Computed values

- gallium nitride, Rh interstitial defect, total magnetization (μB): 1 for q = 0, 0 for q = -1, metastable minimum for q = 0: HSE06 hybrid DFT (remark: from an extrapolated curve; such barriers missed their lab check, and real ones can be far lower) classical activation energy for hole capture at charge -1, from the CC diagram 1.79 eV
- low-density amorphous InGaZnO4 (4.75 g/cm³), O atom (bonded to 2 In and 2 Zn; 3.75 Å from the defect) at interstitial H (charge -1; as a hydroxyl; nearest metals Ga at 2.4 Å, Zn at 2.6 Å, In at 2.8 Å, Zn at 3.3 Å and Zn at 3.4 Å): LAK on r2SCAN geometries (remark: such values missed their lab check; a learned potential made the glass; metals trap two of the electrons, and in HSE06 such forms are almost never as stable as charge +1; includes a lasting rearrangement of the glass) ¹⁷O C_Q 1.36 MHz
- reaction Mo(CH3NCH2)(N(CH3)2)* → Mo(N(CH3)2)* + CH3NCH2* on Si-terminated hexagonal MoSi2(10-11): optB88-vdW//rev-vdW-DF2 (remark: the same calculation in rev-vdW-DF2 missed its lab check; only an estimate, as no saddle converged) E_a from the adsorbed reactant 0.14 eV
- β-Si3N4(0001) with 6.0 NH2 and 6.0 NH per nm², etch step (*N)2(*NH)SiH + HF(g) + H2O(g) → (*N)2(*NH)SiF + H2(g) + H2O(g) (HF replacing H, with H2O as the proton's relay), 1.50 nm² cell: r2SCAN+rVV10 (remark: this method missed its lab check on barriers; a higher saddle may lie on the way) intrinsic activation barrier (referenced to the adsorbed reactants) 1.92 eV, TS energy relative to isolated reactants 0.58 eV, transition-state energy relative to the adsorbed products 2.73 eV
- bare (0001) face of ruthenium, reaction HfCl4 → HfCl3* + Cl* at a full inhibitor layer of hexafluoroacetylacetone (enol) (bound by Hhfac → C5HO2F6* + ½ H2; 2.5 per nm²), 1.57 nm² periodic slab model: rev-vdW-DF2//r2SCAN+rVV10 (remark: not checked against measurements; the inhibitors move aside, over an unknown barrier) reaction energy from the separated reactants to the adsorbed products -0.28 eV
- the reaction W((CH3)3CN)2(N(CH3)2)2* → W(CH3C(CH2)(CH3)N)((CH3)3CN)(N(CH3)2)2* + H* on W(110): optB88-vdW//rev-vdW-DF2 (remark: this method puts whole depositions too far uphill) reaction energy with each species adsorbed separately -0.56 eV
- AuCaIn2 (Cmcm, #63), relaxed using the r2SCAN functional, a the shortest axis and b the longest: DFT (PBEsol) G/A (ballistic) across (001) 0.382 ×10¹⁵ S/m², G/A (ballistic) across (100) 0.407 ×10¹⁵ S/m², G/A (ballistic) across (010) 0.326 ×10¹⁵ S/m², G/A (ballistic) across (110) 0.399 ×10¹⁵ S/m², G/A (ballistic) across (101) 0.414 ×10¹⁵ S/m², G/A (ballistic) across (011) 0.381 ×10¹⁵ S/m²
- vacant O site near the junction of HfSiO4 with the (001) surface of Si, 5.7 Å into amorphous HfSiO4 from interface 2, the lower (001) face of Si against HfSiO4, site bonded to 2 Si: r2SCAN meta-GGA (remark: one site in one model; shallow levels aren't counted) stable charge state throughout the Si band gap 0.00 e
- scission of surface-bound CHC(C)O into surface-bound CCO and CH on Mo(110): harmonic transition-state theory on RPBE//rev-vdW-DF2 log10 k_fwd (s⁻¹) at 200 °C 8.2, log10 k_fwd (s⁻¹) at 300 °C 9.1, log10 k_fwd (s⁻¹) at 400 °C 9.7, log10 of the reverse rate constant in s⁻¹ at 300 °C, per site at unit coverages -0.7
- BaBi3 (Pm-3m, #221), r²SCAN geometry: r2SCAN + Boltzmann transport with a constant mean free path (remark: not checked against measurements; without dispersion, so weakly bound layers or chains may lie too far apart; the lattice has imaginary phonons at 295 K in one or more functionals) three-axis average of the transverse orbital MR at a field-mean free path product of 100 T nm 2.1 %, three-axis average of the transverse orbital MR at a field-mean free path product of 1000 T nm 45 %, three-axis-averaged longitudinal orbital magnetoresistance at Bλ = 100 T·nm 0.89 %, three-axis-averaged longitudinal orbital magnetoresistance at Bλ = 1000 T·nm 15 %
- an isolated pair of neutral S and Os atoms, lowest electronic state found, relative to the separate atoms: scalar-relativistic CCSD(T) (remark: not checked against measurements; lacks spin-orbit coupling, which matters here) potential energy of interaction with the atoms 1 Å apart 124.9 eV, potential energy of interaction with the atoms 1.1 Å apart 76.78 eV, potential energy of interaction with the atoms 1.2 Å apart 45.97 eV, potential energy of interaction with the atoms 1.3 Å apart 26.62 eV, potential energy of interaction with the atoms 1.4 Å apart 14.33 eV, potential energy of interaction with the atoms 1.5 Å apart 6.549 eV
- interstitial H in amorphous Ga-Zn oxide (Ga:Zn = 1:1), mean over 9 sites with 1 Ga + 2 Zn around the hydroxyl's O: HSE06 hybrid DFT (remark: a learned potential made the glass; not checked against measurements) E_a,min (single proton hop to another O, q = +1) 0.70 eV